Pd4SrAs2 (P42/mnm) by DFT-r2SCAN -> net magnetic moment 0.00 μB per atom
Au2CuPO4 (P1) by DFT-HSE06 -> volume 15.2 Å³ per atom
AlB2-type NbB2 (P6/mmm) by DFT-r2SCAN -> shear modulus 210 GPa, Young's modulus 510 GPa [experimental value: Young's modulus = 650 GPa (hexagonal)]
RbGe3As3 (Pnma) by r²SCAN+rVV10 -> lattice thermal conductivity in its best direction at 300 K by the Boltzmann equation in r2SCAN 5.69 W/(m K), rise in the lattice thermal conductivity in r2SCAN with dispersion forces at 300 K with one isotope of each element 4.43 %
HfTiB4 (P6/mmm) by r²SCAN, from the optical spectrum -> plasma energy of the free electrons 4.13 eV
GaNiY2Ge5 (Amm2) by phonons alone in r²SCAN, at 300 K -> mean free path of electrons at 300 K in r2SCAN 4.6 nm
cerussite (lead(II) carbonate) by HSE06+D3 -> calculated least direct gap 4.78 eV, density 6.62 g/cm³, energy above competing phases -91 meV/atom [experimental value: band gap = 4.4 eV, density = 6.6 g/cm³ (cerussite, 298 K)]
Al3BN4 (Cm) by HSE06 with spin-orbit coupling where it matters, averaged at 300 K, over all directions -> mean hole mass in HSE06 1.31 mₑ